| Formula | System | Theory | Remark | Result |
|---|---|---|---|---|
| amorphous mixed oxide of indium, gallium and zinc in the atomic proportions 1:1:2 | O atom (bonded to 1 In, 1 Ga and 2 Zn; 3.81 Å from the defect) at an O vacancy (charge +2; the missing O was bonded to 1 In and 3 Zn; nearest metals In at 2.1 Å, Zn at 2.3 Å, Zn at 2.5 Å, Zn at 2.8 Å and Ga at 3.4 Å) | r²SCAN | not checked against measurements; a learned potential made the glass; without the cell's charged background, about 0.2 eV higher per unit of positive charge; with the core hole its sign may differ | initial-state O 1s binding-energy shift (relative to its element's mean in the defect-free film) 0.18 eV; initial-state O 1s binding-energy shift (relative to the same atom without the defect) 0.01 eV |
| unsupported 8-cation-layer ZrO₂ (110) slab cleaved from the monoclinic P21/c phase | 1×2 surface cell, no adsorbates | r2SCAN+rVV10 | not checked against measurements | spacing between cation layers 1 and 2 (counted from the surface, mean of both faces) 1.268 Å; spacing between cation layers 2 and 3 (counted from the surface, mean of both faces) 2.279 Å; spacing between cation layers 3 and 4 (counted from the surface, mean of both faces) 1.438 Å; spacing between cation layers 4 and 5 (counted from the surface, mean of both faces) 2.188 Å |
| H + GeCl₄ → HCl + GeCl₃ (abstraction, gas phase) | - | PW6B95-D3(BJ)//ωB97X-D3(BJ) | the same calculation in ωB97M-V missed its lab check on activation energies | activation enthalpy at 298 K (from separated reactants, doublet path) 27.9 kJ/mol |
| dissociation of adsorbed SiF₃I into adsorbed SiF₃ and adsorbed I on the Si-terminated (021) surface of C49-TiSi₂ (indexed with a < c < b) | - | harmonic transition-state theory on rev-vdW-DF2 | this method missed its lab check on barriers | log10 of the forward rate constant in s⁻¹ (200 °C) 9.4; log10 of the forward rate constant in s⁻¹ (300 °C) 9.9; log10 of the forward rate constant in s⁻¹ (400 °C) 10.2; log10 of the backward rate constant in s⁻¹ (300 °C, per site at unit coverages) -2.6; log10 of the reaction probability per collision from the gas (300 °C) -4.1 |